Simulation summary

wurtzite aluminum nitride, (10-10) surface plane, thickness t = 16.2 Å
functional: HSE06@PBE
ionisation energy: 6.59 eV
experimental value: AlN (P63mc): ionisation energy = 9.5 eV (air-exposed epitaxial film, unchanged after sputter and anneal, synchrotron ARUPS)